Simulation summary

With ωB97M-V//ωB97X-D3(BJ), we obtain for the gas-phase dissociative electron attachment e⁻ + TeMe(OtBu) → TeMe + OtBu⁻ (remark: not checked against measurements) an Eth (thermochemical, 0 K) of 0.38 eV.

Calculations on the gas-phase dissociative ionization e⁻ + Ti(tBu)(OMe)3 → Ti(tBu)(OMe)2 + OCH3⁺ (rearranged) + 2 e⁻ with ωB97M-V//ωB97X-D3(BJ) (remark: not checked against measurements) yield an Eth (thermochemical, 0 K) of 11.52 eV.

With r2SCAN-D4//ωB97X-D3(BJ), we obtain for the gas-phase ion-pair formation e⁻ + Ge(NMe2)4 → Ge(NMe2)3⁻ + NMe2⁺ (rearranged) + e⁻ (remark: not checked against measurements) an Eth (thermochemical, 0 K) of 6.97 eV.

With ωB97M-V//ωB97X-D3(BJ), we obtain for the gas-phase dissociative ionization e⁻ + CoCp(NMe3) → Co(NMe3) + Cp⁺ + 2 e⁻ (remark: not checked against measurements) an Eth (thermochemical, 0 K) of 11.80 eV.

Calculations on the gas-phase dissociative electron attachment e⁻ + Hf(iPr)(NMe2)3 → Hf(iPr)(NMe2)2⁻ + NMe2 with r2SCAN-D4//ωB97X-D3(BJ) (remark: not checked against measurements) yield an Eth (thermochemical, 0 K) of 3.86 eV.

With CCSD(T)//ωB97X-D3(BJ), we obtain for the gas-phase dissociative ionization e⁻ + ZnMe(SMe) → ZnMe + SMe⁺ (rearranged) + 2 e⁻ (remark: not checked against measurements) an Eth (thermochemical, 0 K) of 11.36 eV.

With B2GP-PLYP-D3(BJ)//ωB97X-D3(BJ), we obtain for the gas-phase ion-pair formation e⁻ + MnCp(CO)(SMe2) → MnCp(CO)⁻ + Me2S⁺ + e⁻ (remark: not checked against measurements; spin-contaminated) an Eth (thermochemical, 0 K) of 8.84 eV.

With B2GP-PLYP-D3(BJ)//ωB97X-D3(BJ), we obtain for the gas-phase dissociative ionization e⁻ + La(NMe2)2(OH) → La(NMe2)2⁺ + OH + 2 e⁻ (remark: not checked against measurements) an Eth (thermochemical, 0 K) of 9.76 eV.